formula & symmetry & case & theory & remark & result \\
\hline
Zn$_{3}$SSe$_{2}$ & #119 & - & PBEsol+D3 & - & volume 20.6 Å^3/atom \\
ordered ScTe$_{1.75}$Se$_{0.25}$ & #1 & - & PET-OMat-S (machine-learned potential) & - & volume 30.4 Å^3/atom \\
LaSc$_{5}$O$_{9}$ & #8 & -2.4% [010] uniaxial strain, lateral dimensions fixed & r²SCAN & - & static dielectric constant κ 20.7 \\
PSF$_{3}$ & #31 & 1.5 GPa & DD-PBE0 & - & calculated minimum vertical band gap 8.649 eV \\
HfZr2SiO8 & I-42m & - & HSE06 & - & calculated E$_{gap}$ 5.77 eV \\
Sc$_{4}$Ru$_{3}$In & #123 & - & PET-OMat-S (machine-learned potential) & - & VRH shear modulus G 49.80 GPa; VRH Young's modulus 130.8 GPa; c$_{11}$ 185.5 GPa; c$_{12}$ 87.29 GPa; c$_{13}$ 85.38 GPa; c$_{33}$ 164.4 GPa \\
Sr4ZnIn & P4/mmm & +1.2% uniaxial strain along [001] & r²SCAN & without LO-TO splitting & ω$_{max}$(Γ) 109 cm⁻¹ \\
PdPt$_{2}$TeS$_{4}$Se & #1 & - & r2SCAN+D3(BJ) & - & volume 19.6 Å^3/atom \\